formula	space group	functional	N(E) within ~0.2 eV of E_F [states/eV per atom]
Rh3IrAl4	P4/mmm, tetragonal	r2SCAN meta-GGA	0.265